DFT results

amorphous indium gallium zinc oxide with an atomic ratio of In:Ga:Zn = 1:2:1, O atom (of a hydroxyl; neighbours Ga at 1.93 Å (which has 5 O), Ga at 1.93 Å (4 O); H at 0.970 Å; 0.97 Å from the defect) at interstitial H (charge +1; as a hydroxyl; nearest metals Ga at 2.5 Å, Ga at 2.5 Å, Zn at 2.9 Å, In at 3.0 Å and In at 4.0 Å) | DFT (r2SCAN) (remark: not checked against measurements; a learned potential made the glass; includes a lasting rearrangement of the glass; without the cell's charged background, about 0.2 eV higher per unit of positive charge; with the core hole its sign may differ) | initial-state O 1s core-level shift (CLS) from the mean O binding energy in the defect-free film: 1.25 eV | initial-state O 1s core-level shift (CLS) from the same atom's binding energy in the pristine structure: 1.15 eV
Ga2O3 (amorphous), O atom (bonded to 3 Ga; 3.44 Å from the defect) at an O vacancy holding two H (charge 0; as two H on metals; the missing O was bonded to 3 Ga; nearest metals Ga at 1.7 Å, Ga at 2.1 Å, Ga at 2.9 Å, Ga at 3.2 Å and Ga at 3.5 Å) | DFT (r2SCAN) (remark: not checked against measurements; a learned potential made the glass; with the core hole its sign may differ) | initial-state O 1s core-level shift (CLS) from the mean O binding energy in the defect-free film: 0.53 eV | initial-state O 1s core-level shift (CLS) from the same atom's binding energy in the pristine structure: 0.13 eV